Simulation summary

AlGa [P4/mmm] by revPBE -> DOS within ~0.4 eV of EF 0.377 states/eV per atom
B31 nickel monosilicide(001) surface, 8.4 Å film by DFT-PBE -> average distance from each atom to its closest neighbor 2.283 Å, geometric slab thickness excluding atomic radii 7.137 Å, shortest interatomic contact 2.259 Å
potassium fluoride, (001)-oriented film, about 14 Å thick by DFT-PBE -> a-axis lattice constant 3.828 Å, average distance from each atom to its closest neighbor 2.688 Å, separation of the outermost nuclei along the surface normal 10.83 Å
α-germanium nitride, In on the Ge site (site 2 of 2), 1 in 12 by PBE+D3(BJ) (remark: doubtful) -> net magnetic moment of the simulation cell (spin only) 0.000 μB, maximum site-projected spin moment 0.001 μB
Y2BiO2 [I4/mmm, #139], N on the O site, under -0.75% of biaxial strain in the (001) plane (on the ordered crystal's own axes), 1 in 10 by DFT-r2SCAN -> DOS within ~0.4 eV of EF 0.126 states/eV per atom
Nb2BP [P63/mmc] by DFT-PBE -> formation energy -0.88 eV per atom
ordered SnSe0.5Te0.5 [R-3m, #166], Bi on the Sn site, 1 in 14 by DFT-PBEsol -> a-axis lattice constant 4.363 Å, lattice parameter c 20.79 Å, average distance from the dopant site to its 6 nearest neighbors 3.068 Å, atomic volume change ΔΩ/Ω0 0.343 %
MoSiO4 [Cmmm], (100) surface, 12.7 Å film by PET-OMAD-S (machine-learned potential) -> surface energy σ 1.60 J m-2
ordered Sn0.5Si0.5O2 [Cmmm, #65], Bi on the Si site, 1 in 4 by DFT-PBEsol -> a-axis lattice constant 6.529 Å, unit-cell parameter b 6.537 Å, lattice parameter c 3.047 Å, average distance from the dopant site to its 6 nearest neighbors 2.174 Å, atomic volume change ΔΩ/Ω0 8.921 %
LaIrNiAs2 [P4/nmm], (100) surface, 8.7 Å film by DFT-PBE -> DOS within ~0.2 eV of EF 0.650 states/eV per atom
InGaAl2Sb4 [I-42m, #121] by DFT (LDA) -> direction-averaged hole mass mh (harmonic mean) 0.104 m0, Voigt–Reuss–Hill shear modulus 30.04 GPa, VRH-averaged elastic modulus E 76.02 GPa, maximum zone-centre vibrational frequency of the computational cell 324.1 cm-1, InAlSb2–GaAlSb2 mixing energy (P-4m2 endmembers as reference) -0.983 meV per atom, VRH Poisson's ratio 0.266
InAl2P3 [P3m1] by DFT-PBEsol -> DOS within ~0.2 eV of EF 0.371 states/eV per atom
PtNiSi2 [Pmc21], Co substituting for Ni, 1 in 8 by DFT-PBE -> a-axis lattice constant 3.469 Å, unit-cell parameter b 5.862 Å, lattice parameter c 5.399 Å, average distance from the dopant site to its 10 nearest neighbors 2.528 Å, atomic volume change ΔΩ/Ω0 -0.331 %
ReCoB [Pnma], (100) surface, 8.3 Å film by DFT-r2SCAN (remark: doubtful: it includes the strain energy of another functional's geometry) -> surface energy σ 3.61 J m-2
HfNbC2(11-20) surface [R-3m, #166], 6.4 Å film by DFT-PBE -> DOS within ~0.2 eV of EF 0.437 states/eV per atom
IrNiGe2(010) surface [P2_1/m, #11], 5.4 Å film by DFT-PBEsol -> average distance from each atom to its closest neighbor 2.377 Å, geometric slab thickness excluding atomic radii 3.557 Å, shortest interatomic contact 2.334 Å